Simulation summary

## OH- and NH-terminated β-Si3N4(0001) (6.0 OH/nm², 6.0 NH/nm²), tricarbonyl(trimethylenemethane)ruthenium adsorbed, A = 1.50 nm², P = 10 Pa
transition-state theory on HSE06-D3(BJ)//r²SCAN+rVV10 results
remark: not checked against measurements; the slab has a lower form
log10 of the equilibrium fractional coverage of the molecular (non-dissociated) precursor state at 250 °C, ignoring its reactions: -8.1

## a-Al2O3 (7.2 OH/nm²), (benzene)(1,3-cyclohexadiene)ruthenium adsorbed, A = 1.11 nm², P = 10 Pa
transition-state theory on r²SCAN+rVV10 results
remark: not checked against measurements; includes a surface proton's move; one patch of a glass that a learned potential made; the slab has a lower form
log10 of the equilibrium fractional coverage of the molecular (non-dissociated) precursor state at 250 °C, ignoring its reactions: -5.1

## bare W(110), bis(tert-butylimido)bis(dimethylamido)molybdenum adsorbed on a full inhibitor layer of bis(dimethylamino)dimethylsilane (bound by SiMe2(NMe2)2 → SiC4H12N* + C2H6N*; 1.3 per nm²), less one molecule per cell,, 1.48 nm² cell, gas at 10 Pa
transition-state theory on r²SCAN+rVV10 results
remark: not checked against measurements; with estimated vibrations
log10 of the equilibrium fractional coverage of the molecular (non-dissociated) precursor state at 250 °C, ignoring its reactions: -5.9

## a-SiO2 (4.1 OH/nm²), MoCl5 adsorbed on a full inhibitor layer of (tert-butyl)(dimethylamino)dimethylsilane (bound by SiMe2(tBu)(NMe2) + H* → SiC6H15* + C2H7N; 2.1 per nm²), less one molecule per cell,, A = 1.45 nm², P = 10 Pa
transition-state theory on optB88-vdW//r²SCAN+rVV10 results
remark: not checked against measurements; one patch of a glass that a learned potential made; the slab has a lower form; with estimated vibrations
log10 of the equilibrium fractional coverage of the molecular (non-dissociated) precursor state at 400 °C, ignoring its reactions: -6.8